Within BEEF-vdW, VSn3S5Se3 [Pm] (remark: doubtful: it relaxed to a cell whose proportions differ from the given one's by over 8%) is found to have a magnetization M of 0.07 μB per atom.
PrGaSe2 [#6] was studied in PBEsol+SOC, where its magnetization M equals 0.49 μB per atom.
TiCl3 [#148] (at a pressure of 3 GPa) was studied in r2SCAN, where its magnetization M equals 0.25 μB per atom.
LaMnFeGe2 [#119] (lattice fixed to that of LaMnFeSi2) was studied in PBEsol, where its magnetization M equals 0.52 μB per atom.
ZrCoNiSi2 [#119] was studied in SCAN, where its magnetization M equals 0.27 μB per atom.
Within PBEsol, Gd2O2S [#164] (lattice fixed to that of Er2O2S) is found to have a magnetization M of 2.80 μB per atom.
TaNiCo4 [F-43m] was studied in optB86b-vdW, where its magnetization M equals 0.63 μB per atom.
Mn2Fe4Al3Sn3 [#44] was studied in PBEsol, where its magnetization M equals 0.94 μB per atom.
NbMnRu2 [#123] was studied in PBEsol, where its magnetization M equals 0.93 μB per atom.
Within PBEsol, CrNb [Pm-3m] (on the lattice of TiNb) is found to have a magnetization M of 0.00 μB per atom.
Within r2SCAN, SrTiF5 [#15] (at a pressure of 1.5 GPa) is found to have a magnetization M of 0.14 μB per atom.
Fe9Ge [#12] (at a pressure of 20 GPa) was studied in HSE06, where its magnetization M equals 2.42 μB per atom.
SrIr2O6 [P-31m] (+5.4% shear strain between [11-20] and [1-100]) was studied in PBEsol (remark: doubtful), where its magnetization M equals 0.00 μB per atom.
Within HSE06, FePdRhGe [#216] (remark: doubtful: the run may have ended in a false, metastable or unconverged electronic or spin state) is found to have a magnetization M of 0.96 μB per atom.
Within HSE06, FeCoSn4 [I422] is found to have a magnetization M of 0.69 μB per atom.
Within PBEsol+SOC, WRu [#221] (lattice fixed to that of TiRu) (remark: doubtful) is found to have a magnetization M of 0.28 μB per atom.